## O3 Ti1 V1 (#221)
r2SCAN meta-GGA results
remark: not the ground state
density: 4.401 g/cm³
mean distance to the nearest neighbour: 2.064 Å
lattice constant a: 3.812 Å
mean distance from the V site to its 12 nearest neighbours: 2.695 Å